First-principles data

r²SCAN gives Ba2Cu2P4W in P4_2/nnm a modulus of rigidity of 39 GPa and a Young's modulus E of 96 GPa.
GGA-PBE predicts that Zr3Si2OS3 in P4/nmm has a modulus of rigidity of 87.9 GPa and a Young's modulus E of 217 GPa.
r²SCAN+U predicts that Cs2Ta2VO8 in P4bm has a modulus of rigidity of 48 GPa and a Young's modulus E of 125 GPa.
r²SCAN+rVV10 gives LiNa2Sb in P4/nmm a modulus of rigidity of 19 GPa and a Young's modulus E of 46 GPa.
GGA-PBE predicts that La2NiZn3 in Cm has a modulus of rigidity of 15.6 GPa and a Young's modulus E of 43 GPa.
r²SCAN gives As2La2Ni in P6_3/mmc a modulus of rigidity of 45 GPa and a Young's modulus E of 114 GPa.
r²SCAN predicts that BaRh2Sb2 in I4/mmm (spin polarization neglected) has a modulus of rigidity of 25 GPa and a Young's modulus E of 67 GPa.
r²SCAN predicts that LaPtSi3 in I4mm has a modulus of rigidity of 64 GPa and a Young's modulus E of 164 GPa.